First-principles data

We ran DD-r²SCAN on a missing O atom (VO) in hexagonal lanthanum oxide in P-3m1, No. 164 (on the O site with 6 La neighbours at a mean 2.73 Å, net spin 0 μB at charge +2 and 1 μB at charge +1, in a metastable form at charge +2) (remark: the host also self-traps holes; such barriers missed their lab check, and real ones can be far lower) and found that its ΔEb for h⁺ capture (Marcus), initial charge state +1 is 1.62 eV. When an O atom (in ClMoO2; bonded to Mo; one of 2 alike) of the adsorbed product of the step O-H* + MoO2Cl2 → O-MoO2Cl* + HCl on Si(100)-(2×1) with every dimer capped by one OH and one H, the OH groups aligned on one side of the row (coverage 0.85 per nm²) is calculated with PBEsol ΔSCF on r²SCAN+rVV10 geometries (remark: its lab check passed, but had no case like this; the product may have lower forms; less sure, as electrons probably drifted into a level that the hole pulls down), the oxygen 1s ionisation energy referred to the adsorbate-free surface's vacuum level after calibration against a single measured line is 535.39 eV. We ran PBEsol on HSE06 geometries on the model's 3 O atoms bonded to three Hf and one Zn in the amorphous HfO2 in a stack of amorphous HfO2 on amorphous InGaZnO4 (remark: atoms' shifts narrowly missed their lab check; one small model of the interface; the band offset between the layers probably has the wrong sign) and found that its site-averaged O 1s XPS binding energy shift from the mean peak position inside the amorphous InGaZnO4 (initial-state approximation) is -0.49 eV, its lowest initial-state contribution to the oxygen 1s chemical shift from the mean peak position inside the amorphous InGaZnO4 is -0.73 eV and its max initial-state ΔEB(O 1s) relative to the average EB inside the amorphous InGaZnO4 is -0.34 eV. We ran rev-vdW-DF2 on Ru(cyclo-CCH2CH2CHCHCH2CH2CH)(CO)3(ads) on Ru(0001) (remark: this method missed its lab check; a ligand is bound by another atom than usual) and found that its ΔEf [Ru(s), CH4(g), H2O(g), H2(g) reference] is 10.03 eV. We ran PW6B95-D3(BJ)//ωB97X-D3(BJ) on an intermediate of the gas-phase reaction Al(CH3CH(CH3)O)(CH3)2 + Si(OCH3)(OSiH3)3 → Al(CH3O)(CH3)2 + Si(OSiH3)3(OCH(CH3)2) (singlet, with both the old and the new bonds; second reactant: a molecular model of a methoxy group; surface modeled: silica) (remark: not checked against measurements) and found that its relative enthalpy at 298 K (vs. separated reactants) is -121.6 kJ mol⁻¹. When a wurtzite-phase Al0.86Sc0.14N(0001) layer between two molybdenum (111) contacts held at the same potential (8 cation planes thick, ordered alloy with zigzag chains of the rarer cation, bcc Mo strained to fit the film, abrupt single-domain model) is calculated with RPBE on r²SCAN+rVV10 geometries (remark: not checked against measurements; the electrode is strained by up to 5.8%), the electric field across the film thickness (negative when opposing the polarisation) is -1.4 MV/cm. When MoF6 adsorbed on a full inhibitor layer of acetic acid (bound by AcOH + NH2* → C2H3O2* + NH3; 4.3 per nm²) on NH2/NH-terminated amorphous Si3N4 (4.3 NH2/nm², 4.3 NH/nm²) (1.16 nm² cell) is calculated with r²SCAN+rVV10 (remark: one patch of a glass that a learned potential made; the slab has a lower form), the shortest F–H distance between the molecule and the surface (F in the molecule, H in the surface) is 2.30 Å, the height of the precursor Mo atom above the topmost heavy atom of the undisturbed layer is 0.3 Å and the total Bader charge of the adsorbed molecule is -0.32 e. When the reaction CH3CH(CH)NC(CH3)NCH(CH3)CH3* + O* → CH3CH(CH)NC(CH3)NCH(CH2)CH3* + OH* on Co(0001) is calculated with harmonic transition-state theory on r²SCAN+rVV10//rev-vdW-DF2 (remark: the same calculation in rev-vdW-DF2 missed its lab check on barriers; its magnetic state may differ from rev-vdW-DF2's), the 200 °C forward rate constant per site at unit coverages, log10(k/s⁻¹) is 2.1, the 300 °C forward rate constant per site at unit coverages, log10(k/s⁻¹) is 4.0, the 400 °C forward rate constant per site at unit coverages, log10(k/s⁻¹) is 5.2 and the log10 of the reverse reaction rate per site in s⁻¹ at unit coverages and 300 °C is 4.2. We ran DD-RSH-CAM on a P-on-In substitution (PIn) in indium antimonide (InSb) and found that its minimum P–Sb interatomic distance in charge state +2 is 2.64 Å and its displacement of P from the lattice site in charge state +2 is 0.01 Å. When the etch step HF(g) → F (on 1 Ti) + H (on 1 O) (HF splitting its H-F bond, starting over Ti and O) on fluorinated anatase TiO2(001), with 4.7 terminal F per nm² (1.28 nm² cell) is calculated with rev-vdW-DF2//r²SCAN+rVV10 (remark: not checked against measurements), the forward activation barrier starting from the adsorbed reactant is 0.06 eV, the TS energy relative to separated reactants is -0.17 eV, the barrier height for the reverse reaction is 0.48 eV and the effective barrier, defined as the largest rise from any state to a later state is 0.06 eV. We ran HSE06-D3//r²SCAN+rVV10 on SiCl4 adsorption on Ge(100)-2×1 with a single Cl on each atom of every dimer (coverage 0.78 per nm², intact) (remark: not checked against measurements) and found that its adsorption energy, defined as E(adsorbate/surface) − E(surface) − E(free adsorbate) is -0.35 eV. We ran RPBE ΔSCF on r²SCAN+rVV10 geometries on a surface Ru atom (bonded to 6 Al and 4 Ru, and to 2 C of the adsorbate; 0.2 Å above the adsorbate-free surface's top heavy atom) beside intact adsorbed hexafluoroacetylacetone (enol) on bare RuAl(110) (coverage 1.00 per nm²) (remark: its lab check passed, but had no case like this) and found that its XPS chemical shift of Ru 3d5/2 from the substrate component is 0.32 eV. When tetragonal (P42/nmc) HfO2 with Be on 6.25% of the cation sites and compensating vacancies on 3.12% of the O sites (stress-free, one quasi-random Hf30Be2O62 cell) is calculated with r²SCAN+rVV10 (remark: the tetragonal cell is distorted, and is tetragonal only on average), the effective number of nearest neighbors of Be is 3.4, the average bond length lav of Be is 1.611 Å, the effective number of nearest neighbors of Hf is 6.5, the average bond length lav of Hf is 2.126 Å, the effective number of nearest neighbors of O is 3.1 and the average bond length lav of O is 2.078 Å. When the etch step (*O)2SiF2 + H2O(g) → (*O)SiF2(OH) + *OH (H2O breaking the Si-O back bond; once the site has reacted with 1 HF) on amorphous SiO2 with 1.4 free OH per nm² (at the Si that starts bonded to F at 1.58, F at 1.58, O at 1.59 and O at 1.60 Å, whose 1.60 Å bond breaks, 1.45 nm² cell) is calculated with transition-state theory on rev-vdW-DF2//r²SCAN+rVV10 (remark: r2SCAN+rVV10 missed its lab check on barriers; one patch of a glass that a learned potential made; one site of one small amorphous model; the surface is metastable, as it has a lower form), the log10 of the rate of passage through the TS in s⁻¹ per free site from the gas-phase reactant at 1 Torr and 25 °C is -7.9, the log10 of the rate of passage through the TS in s⁻¹ per free site from the gas-phase reactant at 1 Torr and 250 °C is -3.6, the log10 of the rate of passage through the TS in s⁻¹ per free site from the gas-phase reactant at 1 Torr and 600 °C is -1.3, the log10 of the rate constant in s⁻¹ for reaction from the adsorbed state at 25 °C is -3.1, the log10 of the rate constant in s⁻¹ for reaction from the adsorbed state at 250 °C is 3.1 and the log10 of the rate constant in s⁻¹ for reaction from the adsorbed state at 600 °C is 6.4. When AgS⁺ → Ag⁺ + S in the gas phase is calculated with ωB97M-V//ωB97X-D3(BJ) (remark: not checked against measurements), the reaction energy for dissociation at 0 K is 1.34 eV. We ran rev-vdW-DF2 on the elementary step SiH2OH* → SiHOH* + H* on Si-terminated MoSi2(10-11) (hexagonal phase) (remark: not checked against measurements; the surface itself rearranges) and found that its energy change of the surface reaction, each species adsorbed on its own is -0.40 eV. We ran r²SCAN+rVV10 on the ligand transfer F* + SiCl4 → Cl* + SiFCl3, which hands Cl to a top Zr atom (originally bonded to 6 F) on (100)-oriented β-ZrF4 surface (1.54 nm² cell) and found that its qTS(Zr) of the reacting atom (Bader) is 2.85 e, its qTS(F) of the reacting atom (Bader) is -0.84 e, its qTS(Si) of the reacting atom (Bader) is 3.02 e and its qTS(Cl) of the reacting atom (Bader) is -0.68 e. We ran r²SCAN+rVV10 on the reaction 1/2 H2(g) → H(surface) on initially bare Ni(111), after adsorbing 1.6 H per nm² (0.62 nm² cell) (remark: this method missed its lab check) and found that its mean reaction energy between zero coverage and this coverage is -0.53 eV. When Cr_Ga at an a-type edge threading dislocation in gallium nitride (GaN) in P63mc, No. 186 (Burgers vector 1/3⟨11-20⟩, line along [0001], glide plane (1-100), core structure: 5/7 ring, one defect per 10.4 Å of line) is calculated with r2SCAN, the Cr nearest-neighbour distance at the dislocation core (q = 0) is 1.68 Å, the q_Löwdin(Cr) at the dislocation core, defect charge q = 0 is 1.05 e, the Hirshfeld magnetic moment of Cr at the dislocation core in charge state 0 is 1.37 Bohr magnetons, the core-centre distance of the minimum-energy site, charge 0 is 1.5 Å and the percentage excess in Voronoi volume, in the pristine core, at its preferred site in charge state 0 is 13.2 %. When the gas-phase dissociative electron attachment e⁻ + InMe2(CH2Ph) → InMe(CH2Ph) + CH3⁻ is calculated with r²SCAN-D4//ωB97X-D3(BJ) (remark: not checked against measurements), the minimum energy thermochemically required for the reaction at 0 K is 2.46 eV. When the gas-phase dissociative electron attachment e⁻ + SnMe3(SiCl3) → SnMe2(SiCl3) + CH3⁻ is calculated with ωB97M-V//ωB97X-D3(BJ) (remark: not checked against measurements), the minimum energy thermochemically required for the reaction at 0 K is 2.88 eV. When the reaction Si3H8* → SiH3SiHSiH3* + H* on Ni/Si-terminated NiSi(010) (axes b < a < c) is calculated with rev-vdW-DF2 (remark: not checked against measurements; an adsorbate has partly split; the surface itself rearranges; a bond is so stretched that an adsorbate may be little more than its pieces), the energy change of the surface reaction, each species adsorbed on its own is -0.86 eV. We ran HISS on a H interstitial defect (H_{i}) in zinc-blende Si0.5Ge0.5 in F-43m, No. 216 (an ordered alloy, net spin 0 μB at charge +1 and 1 μB at charge 0, in a metastable form at charge 0) (remark: one charge is never the lowest (negative U); this method missed its lab check) and found that its E(+1/0) - E_VBM is 1.06 eV and its E_CBM - E(+1/0) is 0.29 eV. When the reaction Si-CH3 + HF → Si-F + CH4 of one molecule with one Si-CH3 bond in porous carbon-doped oxide (SiCOH) with a methyl-to-silicon ratio of 2:3 (Si27C18O45H54 supercell) (at one 1.84 Å bond picked for a low product, with the attacked Si bonded to 3 O and 1 C, and the leaving C to 3 H and 1 Si at angles of 109°, 111° and 113° to the bond, before the molecule comes) is calculated with r²SCAN+rVV10 (remark: the glass is a bond-switching model), the attacked-Si Bader charge is 3.15 e and the QTAIM charge of the leaving C atom is -0.76 e. When Ti-doped Ta(110) (one substitutional dopant, site 4.6 Å below the surface) is calculated with BEEF-vdW on rescaled rev-vdW-DF2 geometries (remark: the same calculation in rev-vdW-DF2 missed its lab check on pure metals), the substitution energy E_sub (Ti on the Ta site, elemental solid reference states) is 0.18 eV. When the gas-phase dissociation ZrCl2(NMe2)2⁻ → ZrCl2(NMe2)⁻ + NMe2 is calculated with ωB97M-V//ωB97X-D3(BJ) (remark: not checked against measurements), the reaction energy for dissociation at 0 K is 3.50 eV. When H2 adsorbed on amorphous HfO2 surface with 6.7 OH groups per nm² following the reaction MoCl5 → MoCl4* + Cl* (1.19 nm² cell, gas at 10 Pa) is calculated with transition-state theory on r²SCAN+rVV10 (remark: not checked against measurements; one patch of a glass that a learned potential made), the log₁₀ of the equilibrium fractional surface coverage of the undissociated molecule at 250 °C, reactions excluded is -8.1. We ran B2GP-PLYP-D3(BJ)//ωB97X-D3(BJ) on C2H3F⁺ formation from gas-phase CH2FCH2 (e⁻ + CH2FCH2 → C2H3F⁺ + H + 2e⁻) (parent molecule: 2-fluoroethyl radical) (remark: not checked against measurements) and found that its minimum energy thermochemically required for the reaction at 0 K is 11.50 eV. When polar orthorhombic (Pca21) Hf0.5Zr0.5O2 ((111) film at +3% biaxial strain, one quasi-random Hf16Zr16O64 cell, uniform polarization reversal with oxygen crossing the cation planes, through Pbcm) is calculated with r²SCAN+rVV10 (remark: not checked against measurements), the polarization switching barrier is 175.8 meV per formula unit, the spontaneous polarization Ps (half the switched charge along c) is 74.4 μC/cm2 and the spontaneous polarization Ps perpendicular to the film plane is 41.9 μC/cm2. We ran transition-state theory on ωB97M(2)//PBE0-D3(BJ) on the gas-phase reaction TeCl2 + NH3 → TeCl(NH2) + HCl (remark: not checked against measurements; the saddle lies below the separated products; the barrier from the reactants' complex may be much higher) and found that its log10 k_eff (s⁻¹) per molecule at 100 Pa co-reactant pressure and 200 °C is 0.1, its log10 k_eff (s⁻¹) per molecule at 100 Pa co-reactant pressure and 300 °C is 0.4 and its log10 k_eff (s⁻¹) per molecule at 100 Pa co-reactant pressure and 400 °C is 0.7. We ran RPBE//r²SCAN+rVV10 on the reaction O-H* + SiHCl3 → O-SiHCl2* + HCl (first ligand exchange) on hydroxylated α-Al2O3(0001), with 15.3 bridging OH per nm² (1.37 nm² cell) (remark: r2SCAN+rVV10 missed its lab check on barriers) and found that its surface reaction barrier from the adsorbed reactant, E_act is 0.88 eV, its transition state energy with respect to the isolated reactants is 1.09 eV and its overall reaction barrier, maximum energy rise from any state to a subsequent state, including product desorption is 1.13 eV. When the Si(NH2)(OH)2-OSiH3 + OH⁻ reaction in water (Si–O cleavage, silicon oxynitride cluster model) (3 further explicit waters, etchant at 1 mol/L, associative path) is calculated with PBE0-D3(BJ)/SMD//B3LYP-D4 (remark: this method missed its lab check; the change with temperature is unreliable), the lg(k/s⁻¹) per bond from Eyring theory at 80 °C and c(etchant) = 1 mol/L is 5.1.